DFT results

Task: estimate the r²SCAN+SOC result for Ge3 Hf1 La1 in P63/mmc, no. 194 (remark: doubtful: it includes the strain energy of another functional's geometry).
Answer: enthalpy of formation -0.8 eV atom⁻¹

Q: What does DFT (LDA) give for H8 Mg4 Pd1 Pt1 in Cmmm, no. 65 (remark: doubtful: it includes the strain energy of another functional's geometry)?
A: The enthalpy of formation is -0.4 eV atom⁻¹.

Q: What does DFT-HSE06 give for Ag2 La1 Mg1 in P63/mmc, no. 194 (remark: doubtful: it includes the strain energy of another functional's geometry)?
A: The enthalpy of formation is -0.3 eV atom⁻¹.

Task: estimate the DFT-PBEsol result for At7 Cd4 Cl1 in P1, no. 1.
Answer: enthalpy of formation -0.6 eV atom⁻¹

Task: estimate the DFT-PBEsol result for Hf1 Mo1 O6 Zr1 in Cm, no. 8.
Answer: enthalpy of formation -3.0 eV atom⁻¹

Task: estimate the SOGGA11 result for LuScMn3FeC4 in C2.
Answer: enthalpy of formation -0.5 eV atom⁻¹

Q: What does DFT-r2SCAN give for CaHe2ZrF6 in Fm-3m?
A: The enthalpy of formation is -3.3 eV atom⁻¹.

Q: What does PET-OMAD-S (machine-learned potential) give for ordered MgIn0.75Ga0.25 in P4/mmm, no. 123?
A: The enthalpy of formation is -0.1 eV atom⁻¹.

Task: estimate the SCAN result for Al1 B5 V4 in Amm2, no. 38 (remark: doubtful: it includes the strain energy of another functional's geometry).
Answer: enthalpy of formation -0.6 eV atom⁻¹

Task: estimate the r²SCAN+SOC result for Ir2 Ru1 Si2 in P-3m1, no. 164 (remark: doubtful: it includes the strain energy of another functional's geometry).
Answer: enthalpy of formation -0.6 eV atom⁻¹

Task: estimate the DFT-HSE06 result for Lu1 Zn2 in Imma, no. 74 (remark: doubtful: it includes the strain energy of another functional's geometry).
Answer: enthalpy of formation -0.4 eV atom⁻¹

Q: What does DFT-HSE06 give for Al3 Co5 Fe4 in Imm2, no. 44 (remark: doubtful)?
A: The enthalpy of formation is -0.4 eV atom⁻¹.

Q: What does PET-MAD-S 1.6 (machine-learned potential) give for ordered Sr0.2Ca0.8S in C2/m, no. 12?
A: The enthalpy of formation is -2.5 eV atom⁻¹.

Q: What does r²SCAN+rVV10 give for Nb1 S2 in R-3m, no. 166 (remark: doubtful: it includes the strain energy of another functional's geometry)?
A: The enthalpy of formation is -1.2 eV atom⁻¹.
Experiment gives Nb1 S2 (phase not stated) a formation enthalpy of -356 kJ/mol (298.15 K).

Q: What does DFT-HSE06 give for Ir1 Sr1 Zn2 in R-3m, no. 166 (remark: doubtful: it includes the strain energy of another functional's geometry)?
A: The enthalpy of formation is -0.3 eV atom⁻¹.

Q: What does PET-OMat-S (machine-learned potential) give for Ni4 Pd1 Pt3 in P4mm, no. 99?
A: The enthalpy of formation is -0.1 eV atom⁻¹.

Q: What does DFT-PBEsol give for ordered Ga0.4Al0.6P0.8As0.2 in Imm2, no. 44?
A: The enthalpy of formation is -0.5 eV atom⁻¹.

Task: estimate the PET-OMat-S (machine-learned potential) result for ordered Si0.125Ge0.875N2 in R-3, no. 148.
Answer: enthalpy of formation 0.1 eV atom⁻¹

Task: estimate the DFT (LDA) result for Ge2 Pd1 Pt2 Si1 Ti3 in Amm2, no. 38 (remark: doubtful: it includes the strain energy of another functional's geometry).
Answer: enthalpy of formation -0.9 eV atom⁻¹

Task: estimate the WC result for Ag7 Ca3 Pd2 in R-3m, no. 166 (remark: doubtful: it includes the strain energy of another functional's geometry).
Answer: enthalpy of formation -0.3 eV atom⁻¹

Task: estimate the HSE06+D3(BJ) result for Hf1 S6 Zr2 in P-31m, no. 162 (remark: doubtful: it includes the strain energy of another functional's geometry).
Answer: enthalpy of formation -1.8 eV atom⁻¹

Q: What does SevenNet-l3i5 (machine-learned potential) give for monoclinic LaTaO4?
A: The enthalpy of formation is -3.3 eV atom⁻¹.

Q: What does DFT-r2SCAN give for LaNiAu2 in Cmcm?
A: The enthalpy of formation is -0.6 eV atom⁻¹.

Q: What does MACE-MPA-0 (machine-learned potential) give for Ca1 N4 Si2 Zn1 in I-4, no. 82?
A: The enthalpy of formation is -1.0 eV atom⁻¹.